{"compound": "amorphous In-Ga-Zn oxide (In:Ga:Zn = 2:1:2)", "system": "O atom (bonded to 1 In, 1 Ga and 2 Zn; 2.48 Å from the defect) at an O vacancy holding one H (charge +1; as H on metal; the missing O was bonded to 1 Ga and 3 Zn; nearest metals Zn at 2.0 Å, Zn at 2.2 Å, Ga at 2.3 Å, Zn at 2.7 Å and Zn at 3.3 Å)", "method": "r2SCAN", "remark": "not checked against measurements; a learned potential made the glass; without the cell's charged background, about 0.2 eV higher per unit of positive charge; with the core hole its sign may differ", "initial-state O 1s core-level shift (CLS) from the mean O binding energy in the defect-free film [eV]": -0.04, "O 1s binding energy shift in the initial-state approximation, relative to the same atom without the defect [eV]": 0.45}
{"compound": "amorphous In-Zn mixed oxide with a molar In-to-Zn ratio of 5:1", "system": "O atom (bonded to 3 In; 3.08 Å from the defect) at an O vacancy (charge 0; the missing O was bonded to 2 In and 2 Zn; nearest metals In at 1.6 Å, Zn at 1.9 Å, In at 2.2 Å, Zn at 2.7 Å and In at 3.8 Å)", "method": "r2SCAN", "remark": "not checked against measurements; a learned potential made the glass; it may ionize in a larger cell; with the core hole its sign may differ", "initial-state O 1s core-level shift (CLS) from the mean O binding energy in the defect-free film [eV]": -0.24, "O 1s binding energy shift in the initial-state approximation, relative to the same atom without the defect [eV]": 0.25}
{"compound": "In-Ga-Zn oxide (amorphous, 10:1:1 metal atomic ratio)", "system": "O atom (bonded to 3 In and 1 Zn; 2.68 Å from the defect) at interstitial H (charge -1; as H on metal; nearest metals In at 1.9 Å, In at 2.2 Å, Ga at 2.9 Å, Zn at 2.9 Å and In at 3.1 Å)", "method": "r2SCAN", "remark": "not checked against measurements; a learned potential made the glass; usually not the lowest form at this charge; without the cell's charged background, about 0.2 eV higher per unit of positive charge; with the core hole its sign may differ", "initial-state O 1s core-level shift (CLS) from the mean O binding energy in the defect-free film [eV]": 0.43, "O 1s binding energy shift in the initial-state approximation, relative to the same atom without the defect [eV]": -0.07}
{"compound": "amorphous Ga-Zn oxide (Ga:Zn = 1:2)", "system": "O atom (bonded to 1 Ga and 3 Zn; 3.05 Å from the defect) at an O vacancy holding one H (charge -1; as H on metal; the missing O was bonded to 2 Ga and 1 Zn; nearest metals Zn at 1.8 Å, Ga at 1.9 Å, Ga at 2.1 Å, Zn at 2.7 Å and Ga at 3.4 Å)", "method": "r2SCAN", "remark": "not checked against measurements; a learned potential made the glass; metals trap two of the electrons, and in HSE06 such forms are almost never as stable as charge +1; without the cell's charged background, about 0.2 eV higher per unit of positive charge; with the core hole its sign may differ", "initial-state O 1s core-level shift (CLS) from the mean O binding energy in the defect-free film [eV]": -0.57, "O 1s binding energy shift in the initial-state approximation, relative to the same atom without the defect [eV]": 0.12}